DFT results

Calculations on V2ErGdO8 (I-4m2) (+1.2% shear deformation between [110] and [001]) with CHGNet 0.3.0 (machine-learned potential) yield an energy relative to the unstrained cell of 0.183 meV/atom and a shear stress of 0.347 GPa.

Calculations on InYGeSiO7 (P1) (biaxial ε∥ = -1%, (001) plane) with PET-OMat-S+D3(BJ) (machine-learned potential) yield an energy relative to the unstrained cell of 1.533 meV/atom and a mean in-plane stress, positive in tension of -1.908 GPa.

Calculations on Hf2ZrTiN4 (C2/m) (+1.5% shear strain between [001] and [010]) with SevenNet-0 (machine-learned potential) yield an energy relative to the unstrained cell of 0.878 meV/atom and a shear stress of 1.647 GPa.

With PET-OMat-S (machine-learned potential), we obtain for SrPbSnTiO6 (I-4) (+1.5% biaxial strain in the (100) plane) an energy relative to the unstrained cell of 4.826 meV/atom and a mean in-plane stress, positive in tension of 3.750 GPa.

With PBE, we obtain for Li5PS4Cl2 (Amm2) (+1.5% strain along the [010] axis, no transverse cell relaxation) an energy relative to the unstrained cell of 0.656 meV/atom and a uniaxial stress, positive in tension of 0.746 GPa.

With PET-MAD-S 1.6 (machine-learned potential), we obtain for CuZnAs (F-43m) (-1% biaxial strain in the (001) plane) an energy relative to the unstrained cell of 0.491 meV/atom and a mean in-plane stress, positive in tension of -0.500 GPa.

Calculations on a free-standing 2D crystal of Ta2PdS5Se (uniaxial strain εxx = +2%, x ∥ shortest lattice vector) with PET-OMAD-S (machine-learned potential) yield an energy relative to the unstrained cell of 3.926 meV/atom and a uniaxial stress, positive in tension of 1.873 N/m.

Calculations on zinc-blende GaN (uniaxially strained by +0.75% along [111]) with r2SCAN+D3(BJ) yield an energy relative to the unstrained cell of 0.647 meV/atom and a uniaxial stress, positive in tension of 2.839 GPa.

With PET-OMAD-S (machine-learned potential), we obtain for Ge3Si13 (Cm) (-1.6% biaxial strain in the (001) plane) an energy relative to the unstrained cell of 5.243 meV/atom and a mean in-plane stress, positive in tension of -2.580 GPa.

Calculations on TiSi2O6 (C2) (biaxial ε∥ = +1.5%, (001) plane) with r2SCAN+D3(BJ) yield an energy relative to the unstrained cell of 1.255 meV/atom and a mean in-plane stress, positive in tension of 0.978 GPa.

Calculations on a sheet of SbNbSe4 (+0.75% biaxial strain in its plane) with PET-OMat-S (machine-learned potential) yield an energy relative to the unstrained cell of 0.965 meV/atom and a mean in-plane stress, positive in tension of 0.477 N/m.

Calculations on Al2CuTi (Imm2) (+4.5% strain along the [010] axis, no transverse cell relaxation) with SevenNet-0 (machine-learned potential) yield an energy relative to the unstrained cell of 11.11 meV/atom and a uniaxial stress, positive in tension of 5.085 GPa.